Simulation summary

- Al2RhTi (P-6m2): BEEF-vdW E_form -0.5 eV per atom
- BiIn2LiI6 (R3): PBEsol E_form -0.8 eV per atom
- Nb4C3 (R3m): r2SCAN E_form -0.6 eV per atom
- ordered Sr0.8Ba0.2S (I4/mmm): r2SCAN+SOC (remark: doubtful: it includes the strain energy of another functional's geometry) E_form -2.5 eV per atom